First-principles data

compound  symmetry  system  theory  remark  result  experimental value
Ca2TiWO6  P2_1/c, no. 14  (11-3) surface  r²SCAN+U+rVV10  -  specific surface energy 1.51 J m⁻²  -
MoO(PO4)  P4/n, no. 85  -  r²SCAN+U  -  volumetric mass density 4.18 g/cm³; decomposition energy ΔE_d (compound minus competing phases) -22 meV/atom  density 4.19 g/cm³ (single crystal, X-ray density, X-ray diffraction)
La8Ge5Se  I-4, no. 82  -  r²SCAN  -  mean atomic volume 29.2 A^3/atom  -
Cs2BiSb2  Fmmm  -  r²SCAN+rVV10  -  ΔE_f -0.47 eV/atom  -
TbMoO4Cl  C2/m, no. 12  -  r²SCAN  -  mean atomic volume 17.4 A^3/atom  -
Ag2TiTeO6  R3  -  r²SCAN+rVV10  -  volumetric mass density 6.24 g/cm³; decomposition energy ΔE_d (compound minus competing phases) 2 meV/atom; E_coh per atom 4.60 eV/atom  -
β-HfNBr  R-3m  -  optB86b-vdW  -  ΔE_f -1.79 eV/atom  -
Tb4Bi3Te  I4/mmm, no. 139  (001) surface  RPBE  on the TbBi side of (001), O next to Tb, H to Bi and Tb  DFT-RPBE H2O dissociation barrier starting from the gas-phase molecule 0.44 eV; dissociation barrier of adsorbed H2O (RPBE) 0.99 eV; transition-state energy E_TS for dissociative adsorption of H2O with the RPBE functional 0.441 eV  -
La2Pd6P3  P-62m, no. 189  -  GGA-PBEsol  -  net magnetization 0.00 μB/atom  -
NaTl-type LiZn  -  -  r²SCAN  -  ΔE_f -0.21 eV/atom  -
Na7Sr8Mn8CuH48  Imm2, no. 44  (110) surface  r²SCAN  may be polar  specific surface energy 0.40 J m⁻²  -
Ba7TiTa8O16N8  Pm, no. 6  -  HSE06  -  calculated E_g 0.55 eV  -
CeNiZn  P-62m, no. 189  -  r²SCAN  -  mean atomic volume 18.0 A^3/atom  -
Ac2Ir3Sn5  Ibam, no. 72  (010) surface  r²SCAN  on (010), with the saddle 0.31 eV below the gas  ΔE‡_diss from H2O(g) (r²SCAN) 0.00 eV  -
Ba9Nb10O30  P-1, no. 2  (001) surface  RPBE  -  RPBE-calculated carbon adsorption energy ΔE_C* 4.20 eV  -
MgRh3  Imm2, no. 44  -  GGA-PBEsol  -  mean atomic volume 13.9 A^3/atom  -
Zn16Si16CSb31  C2, no. 5  -  HSEsol  -  calculated E_g 0.00 eV  -
PtGa15Sn8O32  P1, no. 1  (110) surface  r²SCAN  may be polar  specific surface energy 0.90 J m⁻²  -
NaSH  P21/m  -  r²SCAN+rVV10  -  energy of the self-trapped hole level above the valence band maximum 1.97 eV; self-trapping energy E_ST of a hole 0.40 eV  -
BeZnSi2P4  I-4, no. 82  -  r²SCAN  -  ΔE_f -0.42 eV/atom  -
Nb5P4  I4/m, no. 87  -  r²SCAN  -  volumetric mass density 6.07 g/cm³; E_coh per atom 5.95 eV/atom; total DOS at the Fermi energy 0.369 per eV per atom  -
MnFe3Al4  I4/mmm, no. 139  (110) surface, slab: large  RPBE  -  RPBE-calculated hydrogen adsorption energy ΔE_H* -0.33 eV; RPBE-calculated sulfur adsorption energy ΔE_S* -1.69 eV; RPBE adsorption energy of H relative to that of S 1.37 eV  -
YZnAsO  P4/nmm, no. 129  -  r²SCAN+rVV10  -  bulk modulus 86 GPa  -
CsK2Ho(PO4)2  P-3m1, no. 164  -  DD-RSH-CAM  4f levels left out  calculated band gap energy E_g from DD-RSH-CAM 9.38 eV  -